Calculated properties

r2SCAN shifted to the HSE06 gap run on PdPuO4 [P2_1/c] finished: theoretical absorption onset energy minus bandgap = 0.17 eV, photon energy at which the direct absorption coefficient reaches 10 μm⁻¹ = 1.97 eV, direct absorption coefficient at 589 nm = 34 per μm, ideal solar cell efficiency for a 0.5 μm thick absorber with direct absorption only = 20.9 %
HSE06 run on AgGe2AsS6 [C2/c] finished: theoretical electronic band gap = 1.97 eV